Simulation summary

- ordered GeSe0.75S0.25 (P-1, No. 2), Nb dopant on a Ge site (Nb_Ge), at the 2i position of the ordered alloy, a site surrounded by 1 S and 2 Se atoms at 2.53 Å on average: HSE06 distance from the Nb atom to its nearest neighbour, S (charge +2) 2.38 Å, displacement of the Nb atom from the lattice site (charge +2) 0.48 Å, distance from the Nb atom to its nearest neighbour, S (charge +1) 2.50 Å, displacement of the Nb atom from the lattice site (charge +1) 0.53 Å, distance from the Nb atom to its nearest neighbour, S (charge 0) 2.53 Å, displacement of the Nb atom from the lattice site (charge 0) 0.75 Å
- a 3-atom Mo cluster on bare monoclinic WO3(001), lowest form found, unreacted with the surface: PBEsol (remark: the same calculation in r2SCAN+rVV10 missed its lab check; may include a change of the surface itself; an atom lies within the surface; rests on an intact structure that is metastable against reacting with the surface) energy per atom relative to the bulk metal 1.57 eV, binding energy per atom against free atoms (positive if bound) 5.55 eV
- a single Ni adatom on Cu(110) under 3% of biaxial compression: r²SCAN+rVV10 (remark: not checked against measurements) hopping diffusion barrier in the second easiest direction 1.371 eV, barrier for exchange with a surface atom 0.198 eV
- wurtzite GaN (P63mc), interstitial W, charge +2, spin 1, about Cs symmetry, nucleus: Ga with 4 N at 1.91 to 2.00 Å, 2.86 Å from the atom with the most spin: PBEsol on HSE06 geometries (remark: the isotropic part lacks core polarization) isotropic ⁶⁹Ga hyperfine coupling a 62.1 MHz, axial ⁶⁹Ga hyperfine coupling b (A∥ = a + 2b) 2.28 MHz